Calculated properties

Crystal, Space group, Method, Remark, Result
Cmcm NbB(010) on P-4m2 InGaAs2(112) [zincblende (110)], -, r2SCAN+rVV10, this method failed a lab check: work of separation, ideal work of separation (W_sep) 2.93 J/m²
cubic TiN(100)/cubic OsSi(100) contact, -, r2SCAN+rVV10 with HSE06 band edges, this method failed a lab check: a barrier's change between two metals on one substrate, electron barrier height 0.737 eV; hole barrier height 0.0573 eV
Fm-3m Au(111) on P21/m PbTi3O7(001), -, r2SCAN+rVV10, -, minimum interfacial distance 2.35 Å; interface dipole 1.14 eV
MnCoAl, I4mm, r2SCAN meta-GGA, -, net spin moment 1.67 μB per atom
bct In(001) on tetragonal TiH₂(112), -, r2SCAN+rVV10, -, ideal work of separation (W_sep) 1.44 J/m²; minimum interfacial distance 2.33 Å; ΔΦ (In relative to TiH₂) 0.718 eV
orthorhombic ScAlN₂(110) [wurtzite (10-10)]/trigonal SiO₂(011̄1), -, r2SCAN+rVV10 with HSE06 band edges, -, VBO (ScAlN₂ relative to SiO₂) 3.18 eV; CBO (ScAlN₂ relative to SiO₂) -0.473 eV
MgBr2 on CdI2, -, r2SCAN+rVV10 with HSE06 band edges, -, CBO (MgBr₂ relative to CdI₂) 1.40 eV
hexagonal Hf(101̄1) on cubic AlAs(110), -, r2SCAN+rVV10, -, minimum interfacial distance 2.71 Å; interface dipole -0.324 eV
GaGeO3, P-31m, r2SCAN meta-GGA, -, D_calc 5.08 g/cc; E_compound − E_competing phases 44 meV/atom; crystal binding energy relative to isolated atoms 4.87 eV per atom
"α-Ti₃AlC₂(0001) on body-centered cubic W(110), fit 2", -, r2SCAN+rVV10, -, ideal work of separation (W_sep) 5.58 J/m²; minimum interfacial distance 2.75 Å; ΔΦ (Ti₃AlC₂ relative to W) -0.120 eV
GaN covered by a-Hf₀.₈Al₀.₂O₁.₁₆N₀.₅, -, r2SCAN with hybrid band edges, a learned potential made the glass; this method failed a lab check: barrier for electrons, CBO (Hf₀.₈Al₀.₂O₁.₁₆N₀.₅ relative to GaN) 0.999 eV
bct In(101) on monoclinic Pt₆Si₅(001), -, r2SCAN+rVV10, -, ideal work of separation (W_sep) 2.25 J/m²; minimum interfacial distance 2.71 Å; ΔΦ (In relative to Pt₆Si₅) -1.31 eV